Calculated properties

At the PET-OMat-S (machine-learned potential) level, substitutional hafnium on the niobium site in tetragonal TiNb2Mo3 [P4/mmm] (1-in-8 replacement) shows a substitution energy of 0.28 eV.
According to WC, Mo substituting for Ta in TaWSi [Pnma] (1 in 8) (remark: doubtful: it includes the strain energy of another functional's geometry) has a substitution energy of 0.75 eV.
At the rev-vdW-DF2 level, Cu substituting for Au in AuAg2 [Fddd] (1 in 8) (remark: doubtful: it includes the strain energy of another functional's geometry) shows a substitution energy of 0.41 eV.
According to r2SCAN+D3(BJ), substitutional lead on the gallium site in orthorhombic GaSBr [Pmn2_1] (1-in-8 replacement) has a substitution energy of 1.88 eV.
At the PET-OMat-S (machine-learned potential) level, substitutional gallium on the zinc site (12-fold site) in monoclinic Sc2Cu2Zn3 [C2/m] (1-in-12 replacement) shows a substitution energy of -0.29 eV.
At the SG4 level, substitutional antimony on the sulfur site (site 3 of 3) in monoclinic Rb2Ag4S3 [C2/m] (1-in-12 replacement) (remark: doubtful: it includes the strain energy of another functional's geometry) shows a substitution energy of 1.68 eV.
According to r2SCAN, substitutional thallium on the indium site (next to 4 In and 2 Se) in monoclinic In2Se [C2/m] (1-in-16 replacement) (remark: doubtful: it includes the strain energy of another functional's geometry) has a substitution energy of -0.05 eV.
At the PET-OMAD-S (machine-learned potential) level, substitutional indium on the bismuth site in C15 RbBi2 (1-in-16 replacement) shows a substitution energy of 0.16 eV.
At the SOGGA11 level, substitutional tin on the scandium site in thortveitite-type Sc2Ge2O7 [C2/m] (1-in-6 replacement) (remark: doubtful: it includes the strain energy of another functional's geometry) shows a substitution energy of 6.47 eV.
At the AM05 level, Sn substituting for As in CsZnAs [C2/m] (1 in 12) (remark: doubtful: it includes the strain energy of another functional's geometry) shows a substitution energy of 1.51 eV.
At the LDA level, substitutional germanium on the antimony site (site 2 of 5) in monoclinic Ga2Al4AsSb5 [C2] (1-in-15 replacement) (remark: doubtful: it includes the strain energy of another functional's geometry) shows a substitution energy of 0.82 eV.
According to PET-OMat-S (machine-learned potential), substitutional niobium on the germanium site (4-fold site) in tetragonal Ge3N4 [I4_1/amd] (1-in-12 replacement) has a substitution energy of -1.08 eV.